Simulation summary

At the r2SCAN+D3(BJ) level, WTiS4 in P-6m2 shows a calculated band gap of 0.0 eV.